crystal & space group & system & theory & remark & result & measured \\
\hline
Mo4SSe7 & Cm & -1.6% uniaxial strain along [010] & PBE+D3(BJ) & - & calculated Eg (direct) 1.095 eV & - \\
β-gallium selenide & - & external pressure of 0.5 GPa & r2SCAN+D3(BJ) & - & effective mass of electrons 0.34 m0 & GaSe (hexagonal, P63/mmc) at ambient pressure: electron mass = 1.6 m_e (along c) \\
InN2Tl & P3m1, trigonal & - & PET-MAD-S 1.6 (machine-learned potential) & - & formation energy from the elements 0.36 eV atom⁻¹ & - \\
Au3Ag3Sn2 & Amm2 & -3.6% biaxial strain in the (001) plane & r²SCAN & - & density of states within about 0.2 eV of the Fermi energy 0.275 states/eV per atom & - \\
cubic Laves phase Ir2Sr & - & - & SCAN & - & density of states within about 0.2 eV of the Fermi energy 1.020 states/eV per atom & - \\
Ag6GeS8W & Pm, monoclinic & - & GGA-PBEsol & doubtful & hole effective mass (harmonic mean over directions) 0.757 m0 & - \\
ordered Ga0.5In0.5N & R-3m, rhombohedral & - & GGA-PBE & - & effective mass of electrons 0.28 m0 & - \\
Gd2Ni5Si4 & C2/m, monoclinic & - & PBE+U & - & formation energy from the elements -0.73 eV atom⁻¹ & - \\
La3Tl & Pm-3m & +1.5% biaxial strain in the (001) plane & LDA+SOC & - & density of states within about 0.2 eV of the Fermi energy 1.367 states/eV per atom & - \\
AlBi2FeO6 & C2/m & - & vdW-DF-cx & - & magnetic moment per atom 0.23 μB/atom & - \\
rhombohedral graphite (carbon) & - & initially R-3m, polymorph 2 & r²SCAN & doubtful: the gap is so narrow that the bands may be crossed or inverted & calculated Eg (direct) 0.041 eV & C (diamond, Fd-3m): smallest direct gap = 7.35 eV \\
ordered InP0.25As0.75 & Cmm2, orthorhombic & +1.2% isotropic strain within the (100) plane & PET-OMAD-S+D3(BJ) (machine-learned potential) & - & E_strained − E_unstrained 2.608 meV/atom; average in-plane stress (σxx + σyy)/2 (tensile > 0) 1.310 GPa & - \\
AlInO3 & P63/mmc, hexagonal & +2% isotropic strain within the (10-10) plane & r²SCAN & - & volume 11.1 Å^3/atom & - \\
Al4AuMn & I422, tetragonal & -0.75% [001] uniaxial strain & GGA-PBE & - & magnetic moment per atom 0.38 μB/atom & - \\
AlB2GaP4 & P-42m, tetragonal & - & MACE-MPA-0 (machine-learned potential) & - & volume 15.7 Å^3/atom & - \\
ordered ZrS1.25Se0.75 & - & 2D slab & HSE06@PBE & - & E_vac − E_CBM 4.81 eV & - \\
In2AsP & P-4m2 & - & PET-OMat-S+D3(BJ) (machine-learned potential) & without LO-TO splitting & highest phonon wavenumber at q = 0 (without LO–TO splitting) 296 cm^-1 & - \\
L12 Pd3Au & Pm-3m & +2% biaxial strain in the (110) plane & GGA-PBEsol & without LO-TO splitting & highest phonon wavenumber at q = 0 (without LO–TO splitting) 208 cm^-1 & - \\
AgAlAu & R3m, rhombohedral & - & PET-OMAD-S (machine-learned potential) & - & B0 109 GPa & - \\
Bi2O8SbTa & Cm, monoclinic & +1.5% isotropic strain within the (010) plane & GGA-PBE & - & effective mass of electrons 1.02 m0 & - \\
GeSi2N4 & Pm & - & PET-OMAD-S (machine-learned potential) & - & volume 11.1 Å^3/atom & - \\
O5TaV & P2/m, monoclinic & - & WC & doubtful: it includes the strain energy of another functional's geometry & formation energy from the elements -2.47 eV atom⁻¹ & - \\
LiO6RbTa2 & Pmm2, orthorhombic & +2% [100] uniaxial strain & GGA-PBEsol & - & E_strained − E_unstrained 5.217 meV/atom; tension-positive uniaxial stress 6.694 GPa & - \\
Fe6PdNi & P4/mmm & -3% biaxial strain in the (001) plane & GGA-PBEsol & - & volume 11.7 Å^3/atom & - \\